Simulation summary

With RPBE, we obtain for F2 adsorbate on the Ti-terminated face of bare TiN(111) (coverage 1.08 per nm², reacted: split into 2 × F (on Ti), 1 F-F bond opened) (remark: the slab's magnetism is unchecked) a shortest bond from adsorbate F to surface Ti of 2.16 Å.